Formula & Symmetry & System & Theory & Remark & Result \\
\hline
Si–Si bond scission by OH⁻ in water for the silicon model cluster Si(OH)3–SiH3 & - & no further explicit waters, etchant at 1 mol/L, associative path & DLPNO-CCSD(T)/CBS//B3LYP-D4 plus ωB97M-V/SMD solvation & this method missed its lab check; in ωB97M-V/SMD it lies below a neighboring minimum, so is no barrier from that side; with so few waters the separated reactants lie too high, so the etchant seems too reactive & free energy of the second transition state (Si–Si bond breaking) with respect to the isolated reactants at 25 °C -35.2 kJ/mol \\
Mo(HCl)(NH2)Cl_ads → Mo(NH2)Cl_ads + HCl_ads on Mo2N(001) (β phase, Mo/N surface termination) & - & - & optB88-vdW//rev-vdW-DF2 & this method puts whole depositions too far uphill; the program warned about an electronic state & energy change of the surface reaction, each species adsorbed on its own 0.00 eV \\
La on Hf's site in a stack of amorphous HfO2 between TiN(001) electrodes with 5.2 more O per nm² & - & 9.5 Å from the electrode's outer plane at interface 2, in the amorphous HfO2, at a site bonded to 7 O, 8.6×10¹³ per cm² & HSE & one site in one model; includes a wider rearrangement of the stack; a hybrid's energy for a metal is a doubtful reference; not checked against measurements & defect formation energy with E_F fixed at the electrode's Fermi level and bulk dhcp La and hcp Hf as reservoirs 0.74 eV \\
AlH3(NMe3) adsorbed on Ir(111), with a quarter layer of O in fcc hollows (2×2) & - & not dissociated, surface concentration 0.98E14 cm-2 & vdW-DF2 & not checked against measurements; at best metastable, as a reacted form is lower in r2SCAN+rVV10 & adsorption energy (negative if bound) -0.36 eV \\
anatase TiO2:Y,Sb (1 Y and 1 Sb at Ti sites, 8-formula-unit cell) & - & energetically preferred among the configurations studied, no residual stress, space group No. 8 (Cm), a ≤ b (ideal anatase host axes), monodomain at 0 K with strain held fixed & DFT-LDA & the same calculation in r2SCAN+rVV10 missed its lab check; functionals disagree on whether it's polar; the cell is polar, so this may be a frozen ferroelectric's response & smallest principal value of the zero-frequency dielectric tensor 19.3; intermediate principal static relative permittivity 32.1; largest principal zero-frequency dielectric constant 92.6 \\
ZnO with dual cation substitution by Li (16.7%) and B (16.7%) in the layered-hexagonal (h-BN-type) phase, layers held planar & - & unstressed, disorder represented by a single Zn32Li8B8O48 quasirandom cell & HSE06 on r2SCAN+rVV10 geometries & this method missed its lab check & calculated VBM–CBM gap (counting any defect levels) 2.8 eV \\
β-Si3N4(0001) passivated by 6.0 NH2 and 6.0 NH per nm² & - & etch step (*N)SiF3 + HCOOH(g) → *NH + SiF3(OCHO)(g) (HCOOH breaking the last Si-N back bond; once the site has reacted with 2 HF), lateral cell area of 1.50 nm² & ωB97M-V//r2SCAN+rVV10 & not checked against measurements & E_ads before reaction (negative = bound) -0.66 eV; net reaction energy including product desorption, relative to the separated reactants -0.02 eV; reaction energy from the separated reactants to the adsorbed products, before desorption -0.68 eV; energy to desorb the gaseous product 0.66 eV \\
amorphous In-Ga-Zn-O (In:Ga:Zn = 1:1:2) & - & O atom (of a hydroxyl; neighbours Ga at 1.85 Å (which has 4 O), In at 2.16 Å (5 O); H at 0.990 Å; 0.99 Å from the defect) at interstitial H (charge +1; as a hydroxyl; nearest metals Ga at 2.4 Å, Ga at 2.6 Å, In at 2.8 Å, Zn at 3.1 Å and In at 3.3 Å) & HSE06 on r2SCAN geometries & such values missed their lab check; a learned potential made the glass & C_Q(¹⁷O) 7.83 MHz; electric-field-gradient (EFG) asymmetry η 0.54 \\
Ga/Ta co-doped tetragonal HfO2 (P42/nmc) with 12.5% Ga and 12.5% Ta on the cation sites & - & unstressed, disorder represented by a single Hf24Ga4Ta4O64 quasirandom cell & HSE & not checked against measurements; the tetragonal cell is distorted, and is tetragonal only on average & shortest pseudocubic lattice parameter 5.011 Å; intermediate axis length of the pseudocubic unit cell 5.033 Å; pseudocubic long-axis length 5.317 Å \\
the second transition state in the aqueous cleavage of the Si-O bond of SiH(OH)2-OSiH3 (a cluster model of hydrogen silsesquioxane) by HF with H3O⁺ & - & 3 further explicit waters, etchant at 1 mol/L, its parts already together, associative path; at this point: H transfer & ωB97M-V/SMD//B3LYP-D4 & - & WBI(Si–O_leaving) 0.45; intrinsic atomic orbital partial charge on the central silicon atom 1.67 e; IAO atomic charge on the departing O atom -0.94 e \\
ZnTe (zinc telluride) & F-43m, #216 & Cl_Te, best-case growth conditions for incorporation, μ_Cl = -2.13 eV and μ_Te = -1.07 eV with the elemental standard states as zero & r2SCAN+rVV10 with HSE06 band edges & not checked against measurements & E_f(q = +1, E_F = E_VBM) -0.09 eV; E_f(q = 0, E_F = E_VBM) 2.08 eV; E_f(q = -1, E_F = E_VBM) 3.25 eV; formation energy with the Fermi level at midgap 1.07 eV \\
amorphous In-Ga-Zn-O (In:Ga:Zn = 4:2:3) & - & O atom (bonded to 3 In; 2.82 Å from the defect) at an O vacancy holding one H (charge +1; as H on metal; the missing O was bonded to 2 In and 1 Ga; nearest metals Ga at 1.6 Å, In at 2.1 Å, In at 2.9 Å, In at 3.1 Å and Ga at 3.2 Å) & HSE06 on r2SCAN geometries & such values missed their lab check; a learned potential made the glass & C_Q(¹⁷O) 4.76 MHz \\
surface-bound Co(CH3C(O)CHC(CH2)O) on CoSi2 (111), Si-terminated & - & - & RPBE//rev-vdW-DF2 & the same calculation in rev-vdW-DF2 missed its lab check & E_form using solid Co and CH4, H2O and H2 gases as references 6.24 eV \\
Ruddlesden–Popper (RP) compound Ca3Hf2O7 & - & (001) film at -2% biaxial strain, space group Cmc21 & r2SCAN+rVV10 & not checked against measurements & average Ca bond length 2.361 Å; minimum first-shell bond length R_min of Ca 2.255 Å; ECoN(Ca) 5.4; maximum displacement of calcium atoms from their ideal sites 0.36 Å; average Hf bond length 2.064 Å; minimum first-shell bond length R_min of Hf 2.041 Å \\
a free-standing (111) film of 2 cation layers cut from polar orthorhombic (Pca21) Hf0.5Zr0.5O2 & - & polar axis c, Hf and Zr in alternate planes, 1×2 cell, with 1 × (O²⁻ added on the positive face and O²⁻ taken off on the negative face) per 91 Å² cell & LDA on r2SCAN+rVV10 geometries & not checked against measurements; it may have no barrier to the lower form; only metastable & E_surf (mean of both faces) 1.7 J/m^2; E − E(bulk monoclinic P21/c) 1237.9 meV per cation; E(film with charges on its faces) − E(bare film), per charge pair 2.407 eV; E_vac at the face with positive polarisation charge referenced to E_vac at the face with negative polarisation charge 0.37 eV \\
low-density non-crystalline InGaZnO4 (mass density 4.75 g/cm³) & - & O atom (bonded to 2 In and 1 Ga at 1.82 to 2.22 Å) (the lower in coupling of 2 such), quenched, defect-free, sample ID 2 & r2SCAN with semicore states & such values missed their lab check; a learned potential made the glass; the sign means little, as η is near 1 & C_Q(¹⁷O) -3.47 MHz \\
bare Al(111) & - & Cl atom (bonded to B, and to Al of the surface; one of 2 alike) of intact adsorbed BCl3, coverage 0.91 per nm² & RPBE ΔSCF on r2SCAN+rVV10 geometries & its lab check passed, but had no case like this & binding energy of the Cl 2p3/2 photoemission line (zero at the Fermi level, calibrated using one measured line) 199.42 eV \\
cubic scandium oxide & - & F_O, charge -1, atom: Sc with 5 O at 2.04 to 2.26 Å and 1 F at 2.60 Å, 2.6 Å from the defect & HSE06 ΔSCF on r2SCAN geometries & such values missed their lab check, which had only other elements & Sc 2p core-level shift relative to the same site in the perfect crystal -2.94 eV; Sc 2p core-level binding energy shift relative to the average over Sc sites in the perfect crystal -2.97 eV \\
A-lanthanum oxide & - & Ge_La & HSE & this method missed its lab check & upper limit of the stable charge-state range 1 e; lowest value of q among the stable charge states -1 e \\
reaction Ta(N(CH3)2)2N* → Ta(N(CH3)2)2* + N* on N-terminated ε-TaN(10-11) & - & - & harmonic transition-state theory on RPBE//rev-vdW-DF2 & the saddle has no imaginary mode on a rigid slab & log10 of the rate constant of the forward reaction in s⁻¹ at 200 °C -3.5; log10 of the rate constant of the forward reaction in s⁻¹ at 300 °C -0.6; log10 of the rate constant of the forward reaction in s⁻¹ at 400 °C 1.4; log10(k_rev/s⁻¹) at 300 °C, per site at unit coverages 9.1 \\
diamond cubic silicon & - & Ge_Si-Se_Si, charge 0, atom: Ge with 3 Si at 2.36 to 2.37 Å and 1 Se at 2.68 Å, part of the defect & r2SCAN ΔSCF & such values missed their lab check; one k-point can split like atoms by about 0.3 eV & initial-state contribution to the Ge 2p core-level shift relative to substitutional Ge on the Si site in charge state 0 0.33 eV \\
SiO2/Si(001) & - & O atom (bonded to 2 Si at 1.61 to 1.62 Å with an angle of 145°; 5.3 Å into the amorphous SiO2 from the interface) in a stack & HSE06 ΔSCF & atoms' shifts narrowly missed their lab check; one small model of the interface & ΔE_B(O 1s) referenced to the average line position inside the a-SiO2 layer 0.06 eV \\
aqueous cleavage of the Ge-Ge bond of GeH3-GeH3 (a cluster model of germanium) by F⁻ & - & 3 additional explicit water molecules, 1 M etchant, direct pathway without adduct formation & PBE0-D3(BJ)/SMD//B3LYP-D4 & this method missed its lab check; the change with temperature is unreliable; ωB97M-V's barriers for Ge and SiGe are far above those from measured etch rates & log10(k_Eyring/s⁻¹) per bond at 80 °C with 1 mol/L etchant -11.1 \\
amorphous ternary oxide containing indium and zinc in a mole ratio of 1 to 2 & - & Zn atom (neighbours O at 1.98, 1.99, 2.03, 2.07 and 2.20 Å; nearest metal Zn at 2.78 Å; 4.38 Å from the defect) at interstitial H (charge 0; as H on metal; nearest metals Zn at 1.7 Å, Zn at 1.8 Å, Zn at 2.5 Å, Zn at 3.1 Å and In at 3.3 Å) & r²SCAN & a learned potential made the glass; the structure isn't a minimum in HSE06; the isotropic part lacks core polarization; this form is never the stable one in HSE06 & isotropic value of the ⁶⁷Zn hyperfine A tensor -12.6 MHz; smallest-magnitude principal component of the zinc-67 hyperfine interaction -7.9 MHz; ⁶⁷Zn hyperfine coupling A_yy (intermediate-magnitude principal value) -12.2 MHz; largest-magnitude ⁶⁷Zn A-tensor principal component -17.7 MHz \\